First-principles data

With HSE06, we obtain for the (001) surface of CrAl8 in I4/mmm (7.8 Å film) a DOS within ~0.2 eV of E_F of 0.356 states/eV per atom and a largest on-site spin moment of 4.005 Bohr magnetons. Calculations on ordered CdSe0.6Te0.4(010) surface in No. 160 (4.4-Å-thick slab) with HSE06 yield a γ_surf of 0.20 J/m2. Calculations on YNi2SiP in No. 107 with PBEsol (remark: without LO-TO splitting) yield a maximum zone-center phonon frequency (no LO-TO splitting) of 420 cm⁻¹. Calculations on Mg2AgAuO4 in No. 65 with PBEsol yield an incompressibility of 141 GPa. Calculations on a Se(Ti) center in tetragonal SrTiO3 in No. 140 (1/8 substitution) with r²SCAN+rVV10 yield a substitution energy of 9.60 eV. Calculations on a neutral V(Pd) center (site 2 of 3) in Ca4RhPd3 in No. 123 (32-atom supercell, referenced to the pure elements) with r2SCAN yield a formation enthalpy of 1.05 eV. Calculations on Cd3S2Te(11-20) surface in No. 156 (4.3-Å-thick slab) with r2SCAN yield an E_vac − E_VBM of 5.99 eV. Calculations on BaSrAgSbO6 in No. 82 with PBEsol yield a direction-averaged hole mass m_h (harmonic mean) of 1.708 m_0, a G_VRH of 36.97 GPa, an aggregate Young's modulus Y (VRH) of 100.3 GPa, a maximum zone-centre phonon frequency ω_max of the modelled cell of 659.6 cm⁻¹, a ν_VRH of 0.356 and a v_L (polycrystal) of 5.013 km/s. With PBEsol, we obtain for a Sb(Se) center (next to 1 Cd, 1 Mg and 2 Zn) in ordered Mg0.25Cd0.25Zn0.5Se in No. 8 (1/16 substitution) (remark: doubtful: it relaxed to a cell whose proportions differ from the given one's by over 8%) a substitution energy of 2.65 eV. With HSE06, we obtain for BiF3 in No. 62 a theoretical E_g of 5.98 eV. Calculations on an Al(Ge) center (site 2 of 7) in ordered Sn0.1875Ge0.4375Si0.375 in No. 8 (1/14 substitution) with PBEsol yield a substitution energy of 0.37 eV. With GAM, we obtain for C substituting for N (site 5 of 7) in Hf5ZrVN7 in R3m (4.76% C) a DOS within ~0.4 eV of E_F of 0.400 states/eV per atom, a spin polarization near E_F of 22.80 % and a largest on-site spin moment of 1.435 Bohr magnetons. Calculations on Si4C(101) surface in No. 141 (10.4-Å-thick slab) with HSE06 (remark: doubtful: it includes the strain energy of another functional's geometry) yield a γ_surf of 1.27 J/m2. With PBEsol, we obtain for Fe3InSnPb in No. 38 a DOS within ~0.4 eV of E_F of 0.683 states/eV per atom, a spin polarization near E_F of -35.46 %, a G_VRH of 56.09 GPa, an aggregate Young's modulus Y (VRH) of 141.5 GPa, a largest on-site spin moment of 1.975 Bohr magnetons and a ΔE_mix vs. P6/mmm Fe3InSn2 and P6/mmm Fe3InPb2 of 3.435 meV per atom. Calculations on CaZnPH(11-20) surface in No. 186 (6.0-Å-thick slab) with r²SCAN+rVV10 yield an E_vac − E_VBM of 4.42 eV. With PBEsol, we obtain for ordered AlP0.5Sb0.5(110) surface in No. 26 (10.6-Å-thick slab) an E_vac − E_VBM of 5.26 eV. Calculations on TiNbFe4(10-10) surface in No. 164 (12.1-Å-thick slab) with PBEsol (remark: doubtful) yield an average nearest-neighbor distance of 2.424 Å, a film thickness t from the outermost nuclear positions of 10.84 Å and a shortest interatomic contact of 2.245 Å. Calculations on Rb5Hg19 in No. 87 with vdW-DF-C09 yield a DOS within ~0.4 eV of E_F of 0.334 states/eV per atom. Calculations on LiCaBi(100) surface in No. 62 (15.4-Å-thick slab) with vdW-DF-C09 yield a theoretical minimum direct energy gap of 0.579 eV. Calculations on Si substituting for Al (next to 6 Cu) in TiCu7Al5 in C2 (1 in 10) with PBEsol yield a DOS within ~0.4 eV of E_F of 0.361 states/eV per atom. Calculations on CdCo2F6(10-10) surface in No. 162 (9.0-Å-thick slab) with HSEsol yield a magnetic moment of 0.67 μ_B/atom. With HSE06, we obtain for a S(O) center (site 7 of 8) in SrZrP2O8 in No. 2 (1/32 substitution) a theoretical maximum gap around the Fermi energy of 4.961 eV and a theoretical energy gap between occupied and unoccupied states of 4.961 eV. With HSE06, we obtain for ZrCo4P2(001) surface in No. 136 (8.7-Å-thick slab) (remark: doubtful: it includes the strain energy of another functional's geometry) a γ_surf of 2.09 J/m2. With LAK, we obtain for a neutral Sr(i) center in Ba2SrBr6 in No. 157 (27-atom supercell, referenced to the pure elements) (remark: doubtful: it includes the strain energy of another functional's geometry) a formation enthalpy of 2.80 eV.